Calculated properties

At the LAK on r2SCAN geometries level, ZnO (space group P63mc) doped with 1.2×10²¹ cm⁻³ V (2.78% of the Zn sublattice) (periodically doped with neutral impurities, r2SCAN cell parameters from before doping, excluding SOC) (remark: not checked against measurements) shows a V d-band center (minority spin, in the conduction band) relative to the valence band maximum of 4.78 eV, an onset of the minority-spin V d-derived conduction-band states above the VBM of 4.32 eV, an E_top(V d, minority spin, in CB) − E_VBM of 5.35 eV, an occupied fraction of the V d-derived minority-spin level inside the conduction band of 0.0 % and a percentage of the minority-spin V d level in the conduction band residing on the V atom of 66 %.
At the HSE06 on r2SCAN geometries level, R3m-phase InGaZnO4 doped on the Ga site at V/(V + Ga) = 11.1 at.% (1.4×10²¹ V atoms/cm³) (host crystal with unmixed Ga and Zn layers at its undoped r2SCAN lattice constants, regularly spaced neutral dopants on sites with mirror symmetry only, without spin-orbit effects) (remark: not checked against measurements; another form is close in energy, and other methods may prefer it) shows a V d-band center (minority spin, in the conduction band) relative to the valence band maximum of 6.08 eV, an onset of the minority-spin V d-derived conduction-band states above the VBM of 5.97 eV, an E_top(V d, minority spin, in CB) − E_VBM of 6.33 eV, an occupied fraction of the V d-derived minority-spin level inside the conduction band of 0.0 % and a percentage of the minority-spin V d level in the conduction band residing on the V atom of 67 %.